| crystal | space group | theory | result |
|---|---|---|---|
| Ba11In6O3 | I4/mcm | r2SCAN | average on-site force constant of Ba 48 N/m; average on-site force constant of In 44 N/m; average on-site force constant of O 42 N/m |
| trigonal Sr3TeS2 | P-3m1 | r2SCAN+rVV10 | average on-site force constant of Sr 77 N/m; average on-site force constant of Te 84 N/m; average on-site force constant of S 72 N/m |
| tetragonal TiSnO4 | I-4m2 | r2SCAN | average on-site force constant of Ti 323 N/m; average on-site force constant of Sn 458 N/m; average on-site force constant of O 229 N/m |
| monoclinic Li4(OH)3Br | P21/m | r2SCAN | average on-site force constant of Li 81 N/m; average on-site force constant of O 366 N/m; average on-site force constant of H 282 N/m; average on-site force constant of Br 40 N/m |
| monoclinic SrS4O13 | C2/c | r2SCAN | average on-site force constant of Sr 75 N/m; average on-site force constant of S 1252 N/m; average on-site force constant of O 403 N/m |
| hexagonal EuPdP | P63/mmc | r2SCAN | average on-site force constant of Eu 77 N/m; average on-site force constant of Pd 116 N/m; average on-site force constant of P 119 N/m |
| cubic Cd4Be3Si3O12Te | P-43n | r2SCAN | average on-site force constant of Cd 133 N/m; average on-site force constant of Be 248 N/m; average on-site force constant of Si 738 N/m; average on-site force constant of O 320 N/m; average on-site force constant of Te 123 N/m |
| defect chalcopyrite CdGa2Te4 | - | r2SCAN+rVV10 | average on-site force constant of Cd 78 N/m; average on-site force constant of Ga 126 N/m; average on-site force constant of Te 109 N/m |